Calculations on CaCdSi₂O₆ (space group P4/mmm, #123) (m/n superlattice, m = 2, n = 2) with HSE06 yield a ρ of 5.560 g/cm3, an avg. NN distance rNN of 1.931 angstrom, a unit-cell parameter a of 3.570 angstrom, a cell length c of 14.28 angstrom, a mean bond length at the Ca site for 12-fold coordination of 2.522 angstrom and a mean bond length at the Cd site for 12-fold coordination of 2.527 angstrom.

Calculations on IrPtSi₂ (space group Pmc2₁, #26) (m/n superlattice, m = 3, n = 3) with r2SCAN yield a ρ of 12.57 g/cm3, an avg. NN distance rNN of 2.384 angstrom, a unit-cell parameter a of 10.54 angstrom, a unit cell dimension b of 6.071 angstrom, a cell length c of 5.492 angstrom and a mean bond length at the Pt site for 10-fold coordination of 2.681 angstrom.

Calculations on MoWIrPt₅ (space group Cm, #8) (m/n superlattice, m = 2, n = 2) with r2SCAN yield a ρ of 19.79 g/cm3, an avg. NN distance rNN of 2.702 angstrom, a unit-cell parameter a of 9.613 angstrom, a unit cell dimension b of 5.499 angstrom, a cell length c of 9.189 angstrom and an angle β between the conventional lattice vectors a and c of 90.01 deg.

With HSE06, we obtain for CeSnO4 (space group R-3m) (2 + 2 superlattice) a ρ of 7.465 g/cm3, an avg. NN distance rNN of 2.195 angstrom, a unit-cell parameter a of 3.717 angstrom, a cell length c of 36.00 angstrom, a mean bond length at the Ce site for 8-fold coordination of 2.322 angstrom and a mean bond length at the Sn site for 8-fold coordination of 2.216 angstrom.

Calculations on ReWTe₄ (space group P6̄m2, #187) (m/n superlattice, m = 1, n = 1) with r²SCAN+rVV10 yield a ρ of 9.368 g/cm3, an avg. NN distance rNN of 2.713 angstrom, a unit-cell parameter a of 3.594 angstrom, a cell length c of 13.95 angstrom, a mean bond length at the W site for 6-fold coordination of 2.736 angstrom and a mean bond length at the Re site for 6-fold coordination of 2.690 angstrom.

With r2SCAN, we obtain for Pb₂SeS (space group R3̄m, #166) (m/n superlattice, m = 1, n = 1) a ρ of 7.779 g/cm3, an avg. NN distance rNN of 3.020 angstrom, a unit-cell parameter a of 4.297 angstrom, a cell length c of 21.04 angstrom, a mean bond length at the S site for 6-fold coordination of 3.001 angstrom and a mean bond length at the Se site for 6-fold coordination of 3.076 angstrom.

Calculations on Ta8MnFeP2 (space group P4/m) (2 + 2 superlattice) with PBEsol yield a ρ of 14.50 g/cm3, an avg. NN distance rNN of 2.542 angstrom, a unit-cell parameter a of 6.086 angstrom, a cell length c of 10.02 angstrom, a mean bond length at the Fe site for 10-fold coordination of 2.550 angstrom and a mean bond length at the Mn site for 10-fold coordination of 2.557 angstrom.

Calculations on MoWB (space group P4/mbm, #127) (m/n superlattice, m = 1, n = 1) with r2SCAN yield a ρ of 13.18 g/cm3, an avg. NN distance rNN of 2.368 angstrom, a unit-cell parameter a of 5.546 angstrom, a cell length c of 4.760 angstrom, a mean bond length at the W site for 15-fold coordination of 2.754 angstrom and a mean bond length at the Mo site for 15-fold coordination of 2.759 angstrom.